Calculated properties

Mn3SnCl8 (space group R-3m) / r²SCAN+U+rVV10 / electron density of states mass: 7.4 m_e / effective density of conduction states at 300 K: 5e+20 per cm³ / distance to the next conduction band of its spin: 0.00 eV / hole mass: 2.8 m_e / hole density of states mass: 7.9 m_e / effective density of valence states at 300 K: 5.6e+20 per cm³
C8H18N10S2 (space group P-1) / r²SCAN+rVV10 / elastic constant (C44): 5.1 GPa / elastic constant (C55): 8.8 GPa / elastic constant (C66): 5.5 GPa / elastic constant (C14): -1.7 GPa / elastic constant (C15): 1.3 GPa / elastic constant (C16): -1.7 GPa